Formula; Space group; Case; Functional; Remark; Result
In2Ga2STe3; R3m; neutral Te on the In site (next to 3 S and 3 Te), 32-atom simulation cell; HSEsol; -; average DOS within approximately ±0.4 eV of the Fermi level 0.334 states/eV per atom
TiSi2; P3212; Ni substituting for Ti, 1 in 9; DFT (PBEsol); -; average DOS within approximately ±0.4 eV of the Fermi level 0.408 states/eV per atom
UAu2Sn; R-3m; Cu incorporated on the Au sublattice, 1/16 substitution; DFT (PBEsol); -; "average DOS within approximately ±0.4 eV of the Fermi level 1.684 states/eV per atom; spin polarization near the Fermi level 0.14 %; total spin magnetic moment of the cell 0.112 μB; maximum local spin moment 2.119 μB"
CoCuSnBi; P3m1; neutral Bi vacancy, 36-atom simulation cell; DFT (PBEsol); -; average DOS within approximately ±0.4 eV of the Fermi level 0.681 states/eV per atom
BaZn2GeSi; I4mm; neutral Zn-on-Si antisite, 25-atom cell; r2SCAN+SOC; -; average DOS within approximately ±0.4 eV of the Fermi level 0.212 states/eV per atom
Sc3ZnGa2; P4/mmm; -; HSE06 hybrid DFT; -; average DOS within approximately ±0.4 eV of the Fermi level 0.396 states/eV per atom
Cu3AsS4; P-43m; W incorporated on the As sublattice, 1/4 substitution; r2SCAN meta-GGA; -; average DOS within approximately ±0.4 eV of the Fermi level 0.239 states/eV per atom
D011 nickel trialuminide; -; -; DFT-LDA; -; average DOS within approximately ±0.4 eV of the Fermi level 0.289 states/eV per atom
CuMnSeTe; Cm; -; DFT (PBEsol); -; "average DOS within approximately ±0.4 eV of the Fermi level 0.521 states/eV per atom; maximum local spin moment 3.861 μB"
FeIr4Al3; P4/mmm; neutral Al vacancy (site 2 of 3), 32-atom simulation cell; HSEsol; -; "average DOS within approximately ±0.4 eV of the Fermi level 0.125 states/eV per atom; spin polarization near the Fermi level 29.46 %; total spin magnetic moment of the cell 17.89 μB; maximum local spin moment 3.688 μB"
Rh5Ge7; I4mm; As incorporated on the Ge sublattice (site 1 of 3), 1/21 substitution; DFT (PBEsol); -; average DOS within approximately ±0.4 eV of the Fermi level 0.378 states/eV per atom
Hf6CoSe2; P31m; -; vdW-DF3-opt1; -; average DOS within approximately ±0.4 eV of the Fermi level 0.625 states/eV per atom
cubic Laves phase TiCo2; -; Hf incorporated on the Co sublattice, 1/16 substitution; DFT-LDA; -; average DOS within approximately ±0.4 eV of the Fermi level 1.416 states/eV per atom
Ca3Pd8Au; Cm; neutral Pd vacancy (site 1 of 4), 36-atom cell; DFT (PBEsol); -; average DOS within approximately ±0.4 eV of the Fermi level 0.574 states/eV per atom
Sr5Ga5Bi; P-6m2; neutral Bi on the Ga site (12-fold site), 33-atom simulation cell; r2SCAN meta-GGA; -; average DOS within approximately ±0.4 eV of the Fermi level 0.359 states/eV per atom
Sr2Zn4GeSi3; P-4m2; -; r2SCAN+SOC; -; average DOS within approximately ±0.4 eV of the Fermi level 0.189 states/eV per atom
Zr3Co2Cu3; P31m; -; r2SCAN+rVV10; -; average DOS within approximately ±0.4 eV of the Fermi level 0.782 states/eV per atom
Sr4Mg4GaSn3; Pm; -; HSE06 hybrid DFT; -; average DOS within approximately ±0.4 eV of the Fermi level 0.230 states/eV per atom
La2Rh4Ge3Si; P-4m2; -; r2SCAN+SOC; -; average DOS within approximately ±0.4 eV of the Fermi level 0.570 states/eV per atom
Ba3ScHf2O9; P-3m1; neutral N interstitial, 30-atom simulation cell; DFT (PBEsol); doubtful: the average over energy may be far from the value at the Fermi level itself, and can even change the other way; average DOS within approximately ±0.4 eV of the Fermi level 0.090 states/eV per atom
Zr2TiIr2RhIn3; Amm2; -; r2SCAN meta-GGA; doubtful: the average over energy may be far from the value at the Fermi level itself, and can even change the other way; average DOS within approximately ±0.4 eV of the Fermi level 0.429 states/eV per atom
D019 MoCo3; -; Re incorporated on the Mo sublattice, 1/6 substitution; DFT (PBEsol); -; "average DOS within approximately ±0.4 eV of the Fermi level 0.941 states/eV per atom; spin polarization near the Fermi level 0.05 %; total spin magnetic moment of the cell 4.535 μB; maximum local spin moment 0.313 μB"
L12 Pt3Ag; Pm-3m; vanadium incorporated on the Ag sublattice, 1/8 substitution; r2SCAN meta-GGA; -; average DOS within approximately ±0.4 eV of the Fermi level 0.861 states/eV per atom
MnFeSi2; Fm-3m; Sb incorporated on the Si sublattice, 1/16 substitution; HSE06 hybrid DFT; -; average DOS within approximately ±0.4 eV of the Fermi level 0.365 states/eV per atom
Sc6Sb2P; P-62m; -; LDA (VWN); -; average DOS within approximately ±0.4 eV of the Fermi level 1.254 states/eV per atom
ScVF6; Fm-3m; neutral vanadium on the Sc site, 32-atom simulation cell; DFT (PBEsol); -; "average DOS within approximately ±0.4 eV of the Fermi level 0.509 states/eV per atom; spin polarization near the Fermi level 100 %; total spin magnetic moment of the cell 10 μB; maximum local spin moment 1.648 μB"
La6Sn2NO; Fm-3m; C incorporated on the O sublattice, 1/4 substitution; DFT-LDA; doubtful; average DOS within approximately ±0.4 eV of the Fermi level 0.637 states/eV per atom
Ti2CrCo; P4/mmm; neutral Ti on the Co site, 32-atom simulation cell; r2SCAN+rVV10; -; average DOS within approximately ±0.4 eV of the Fermi level 0.937 states/eV per atom
MgWPt2; P4/mmm; neutral Pt vacancy, 32-atom simulation cell; MS0; -; average DOS within approximately ±0.4 eV of the Fermi level 0.471 states/eV per atom
La2TiRh4Si3; C222; As incorporated on the Si sublattice (4-fold site), 1/9 substitution; HSE06 hybrid DFT; -; average DOS within approximately ±0.4 eV of the Fermi level 0.444 states/eV per atom
MnFe2Co3Ni6; P2/m; -; optB88-vdW; -; "average DOS within approximately ±0.4 eV of the Fermi level 1.062 states/eV per atom; spin polarization near the Fermi level -9.16 %; maximum local spin moment 2.681 μB"
Ba2Au3Cu; Fmmm; neutral Ba vacancy (next to 10 Au and 2 Cu), 36-atom simulation cell; r2SCAN meta-GGA; -; average DOS within approximately ±0.4 eV of the Fermi level 0.318 states/eV per atom